alpha-Al2O3 (R-3c), interstitial Ru, charge +1, spin 1/2, about Ci symmetry, nucleus: Ru with 6 O at 2.08 to 2.23 Å and 2 Al at 2.23 to 2.24 Å, part of the defect and with the most spin by DD-PBE0 on HSE06 geometries (remark: not checked against measurements; the sign means little, as η is near 1) => C<sub>Q</sub>(¹⁰¹Ru) -120 MHz